Computed values

MgB4O7 (magnesium tetraborate) [Cmcm], (110) face, top layer BO, then 3 O | DFT (r2SCAN) | surface energy γ 0.7 J/m2
ordered In0.75Al0.25As [P-43m], Al_In + In_Al antisite pair, charge: 0 | r2SCAN+rVV10 | antisite pair formation energy (nearby sites) -0.02 eV